Simulation summary

Cr₃Pt₇ in C2/m, monoclinic
functional: r²SCAN
D_calc: 17.08 g/cm3
avg. NN distance rNN: 2.688 Å
unit cell dimension a: 14.09 Å
b lattice parameter: 3.918 Å
unit-cell parameter c: 5.479 Å
lattice angle β of the conventional cell: 102.0 °